{"formula": "SrTa4S8", "sg": "P-1", "xc": "r2SCAN+rVV10", "calculated band gap with spin-orbit coupling [eV]": 0.00}
{"formula": "Mg₃ZnGa₁₂", "sg": "P4/mmm, no. 123", "xc": "r²SCAN", "states at the Fermi level per eV per atom of its element (Zn 3d)": 0.010, "states at the Fermi level per eV per atom of its element (Ga 4s)": 0.10, "states at the Fermi level per eV per atom of its element (Ga 4p)": 0.26}